AgMg₂GeTe₄ (space group I4̄2m), Sb_Ge center, 1 in 5 by r2SCAN+SOC → density of states N(E) averaged over approximately E_F ± 0.4 eV 0.263 states/eV per atom
delta′-NbN, W_Nb center, 1 in 18 by HSE06 → density of states N(E) averaged over approximately E_F ± 0.4 eV 0.102 states/eV per atom
TiHf₂Mg₂ (space group I4/mmm), neutral v_Hf center, 25-atom cell by r2SCAN+SOC → density of states N(E) averaged over approximately E_F ± 0.4 eV 0.744 states/eV per atom
Cr₃Ta₄ (space group P6/mmm) by MS0 → density of states N(E) averaged over approximately E_F ± 0.4 eV 0.824 states/eV per atom
Sn₈NiCo₃Pd₂ (space group P1) by r2SCAN → density of states N(E) averaged over approximately E_F ± 0.4 eV 0.564 states/eV per atom, energy of mixing ΔE_mix (reference states: PdNi₂Sn₄ and PdCo₂Sn₄, both in space group C2/m) -1.860 meV/atom
Ta₂Be₁₇ (space group R3̄m), neutral v_Be center (12-fold site), 38-atom cell by HSE06 → density of states N(E) averaged over approximately E_F ± 0.4 eV 0.157 states/eV per atom
Ga₆Zr₁₀C (space group P3̄1m), neutral v_Zr center (site 2 of 3), 34-atom cell by r2SCAN → density of states N(E) averaged over approximately E_F ± 0.4 eV 0.763 states/eV per atom
AgSr₂ (space group C2/m), Ba_Sr center (3-fold site), 1 in 24 by PBEsol → density of states N(E) averaged over approximately E_F ± 0.4 eV 0.847 states/eV per atom